2H-molybdenum(IV) selenide, point defect Cd_Mo by HSE (remark: a charge may not be stable) => lowest stable charge state -2 e
HfSiO4 (I41/amd), Nb on Si's site by DD-RSH-CAM (remark: a further charge may be stable; the carriers may be the host's own; a charge may not be stable; this method missed its lab check) => lowest stable charge state -5 e
silicon carbodiimide nitride (#41), point defect Rh_C by HSE (remark: the carriers may be the host's own; a charge may not be stable) => lowest stable charge state -3 e
ordered Mg0.5Zn0.5O (#26), point defect Cu_i, ordered alloy by DD-RSH-CAM (remark: a lower state may be missing; this method missed its lab check) => lowest stable charge state 0.00 e